Computed values

At the HSE06 (partly with r2SCAN force constants) + T-matrix and Boltzmann transport level, sodium at the silicon position in 4H-SiC (P63mc) (1×10²⁰ cm⁻³ neutral defects on silicon k sites in 4H, 3 unpaired spins each, averaged over crystal directions) (remark: the same calculation in r2SCAN missed its lab check; leaves out scattering by the defect's spin or reorientation; the change in the bonds probably reaches beyond the atoms calculated; from a small supercell, whose images affect the defect strongly) shows a lattice thermal conductivity (LTC) at T = 200 K of 294 W m⁻¹ K⁻¹, a lattice thermal conductivity (LTC) at T = 400 K of 137 W m⁻¹ K⁻¹ and a lattice thermal conductivity (LTC) at T = 600 K of 95.0 W m⁻¹ K⁻¹.
According to r2SCAN + T-matrix and Boltzmann transport, iron at the zinc position in ZnInGaO4 (zinc indium gallium oxide) (R3m) (orientationally averaged, ordered configuration, 1×10²⁰ cm⁻³ defects in the +1 charge state with 5 unpaired electrons each, without scattering by free carriers) (remark: this method missed its lab check on dopants that give free carriers; the defect's scattering is probably a little low; leaves out scattering by the defect's spin or reorientation; the real, disordered material conducts heat much less well) has a lattice thermal conductivity (LTC) at T = 200 K of 40.8 W m⁻¹ K⁻¹, a lattice thermal conductivity (LTC) at T = 400 K of 16.7 W m⁻¹ K⁻¹ and a lattice thermal conductivity (LTC) at T = 600 K of 10.6 W m⁻¹ K⁻¹.
At the HSE06 (partly with r2SCAN force constants) + T-matrix and Boltzmann transport level, phosphorus at an interstitial site in cubic GaAs (defects of charge +1 at 1 × 10²⁰ cm⁻³, no scattering by free electrons or holes) (remark: the same calculation in r2SCAN missed its lab check on dopants that give free carriers; the defect's scattering is probably a little low; from a small supercell, whose images affect the defect strongly) shows a lattice thermal conductivity (LTC) at T = 200 K of 23.5 W m⁻¹ K⁻¹, a lattice thermal conductivity (LTC) at T = 400 K of 14.9 W m⁻¹ K⁻¹ and a lattice thermal conductivity (LTC) at T = 600 K of 11.1 W m⁻¹ K⁻¹.
According to HSE06 (partly with r2SCAN force constants) + T-matrix and Boltzmann transport, a substitutional cadmium atom in cubic diamond (C) (defects of charge -2 at 1 × 10²⁰ cm⁻³, no scattering by free electrons or holes) (remark: the same calculation in r2SCAN missed its lab check on dopants that give free carriers; from a small supercell, whose images affect the defect strongly) has a lattice thermal conductivity (LTC) at T = 200 K of 696 W m⁻¹ K⁻¹, a lattice thermal conductivity (LTC) at T = 400 K of 471 W m⁻¹ K⁻¹ and a lattice thermal conductivity (LTC) at T = 600 K of 427 W m⁻¹ K⁻¹.